Calculated properties

r2SCAN+rVV10 run on P2O3F4 in Cmcm, (311) surface (remark: perhaps lowered by a distortion) finished: surface formation energy = 0.07 J/m2
r²SCAN run on Mn3Fe3Ga2 in P-4m2, (100) slab finished: surface formation energy = 1.84 J/m2
r2SCAN+rVV10 run on cubic perovskite caesium calcium chloride in Pm-3m, (110) slab finished: surface formation energy = 0.42 J/m2
LDA run on Sc4Ru7Ge6 in Im-3m, (211) slab finished: surface formation energy = 2.02 J/m2
r²SCAN run on Mn5Co2 in R-3m, (0001) slab finished: surface formation energy = 2.10 J/m2
r²SCAN run on Li3FeSi2O7 in P21, (010) slab (remark: may be polar) finished: surface formation energy = 0.83 J/m2
r²SCAN run on Na4Mg(SCN)6 in P-31c, (10-10) slab finished: surface formation energy = 0.19 J/m2
r²SCAN run on Mn2Fe3 in C2/c, (22-1) slab (remark: perhaps lowered by a distortion) finished: surface formation energy = 1.84 J/m2
r²SCAN run on BaPd2In in Pnma, (110) surface finished: surface formation energy = 0.77 J/m2
r2SCAN+rVV10 run on Li5Zr3Se8 in R-3m, (0001) slab finished: surface formation energy = 0.51 J/m2
r²SCAN run on Zr3S4 in Cmmm, (201) slab finished: surface formation energy = 0.61 J/m2
r²SCAN run on TaW3 in Immm, (112) slab finished: surface formation energy = 3.38 J/m2
r²SCAN run on Li5NbO5 in C2/m, (010) slab finished: surface formation energy = 0.63 J/m2
r²SCAN run on Ba3AlSb3 in Cmce, (100) surface finished: surface formation energy = 0.34 J/m2
r²SCAN run on tetragonal spinel Cu2GeO4, (112) slab finished: surface formation energy = 1.22 J/m2
r²SCAN run on Fe3CoGa in R-3m, (11-26) surface finished: surface formation energy = 2.33 J/m2
r2SCAN+rVV10 run on ordered Mg0.5Hg0.5SnP2 in I-4, (114) slab finished: surface formation energy = 0.88 J/m2
r²SCAN run on Ca2AlVO5 in Ima2, (100) surface (remark: may be polar) finished: surface formation energy = 1.54 J/m2
r²SCAN run on MnOs in Pm-3m, (100) surface finished: surface formation energy = 2.87 J/m2
r2SCAN+rVV10 run on Ag2InGaTe4 in I-4, (101) surface finished: surface formation energy = 0.42 J/m2
r²SCAN run on Rh7Pt2 in P-31m, (2-1-11) slab finished: surface formation energy = 2.12 J/m2
r²SCAN run on Ti5Rh in Cmcm, (110) slab finished: surface formation energy = 1.96 J/m2
r²SCAN run on scheelite-type sodium rhenate(VII), (001) slab finished: surface formation energy = 0.25 J/m2
r²SCAN run on YAu3Ga2 in C2/m, (20-1) slab finished: surface formation energy = 0.86 J/m2
GGA-PBEsol run on tantalum monoboride in Cmcm, (010) slab finished: surface formation energy = 3.65 J/m2
r²SCAN run on ReCo2 in Fd-3m, (210) slab finished: surface formation energy = 3.11 J/m2
r2SCAN+rVV10 run on ordered SnSe0.5S0.5 in Pmc21, (001) slab finished: surface formation energy = 0.27 J/m2
r2SCAN+rVV10 run on Rb2Te2 in P-62m, (0001) slab finished: surface formation energy = 0.29 J/m2
r2SCAN+rVV10 run on Cd2Pb2Sb3P in C2, (10-1) surface finished: surface formation energy = 0.47 J/m2
r²SCAN run on ZrTi2 in P6/mmm, (10-11) slab finished: surface formation energy = 1.84 J/m2
r²SCAN run on Zr4ZnO2 in Cmcm, (010) slab finished: surface formation energy = 1.62 J/m2
r2SCAN+rVV10 run on TiNb3S6 in P6322, (0001) surface finished: surface formation energy = 1.17 J/m2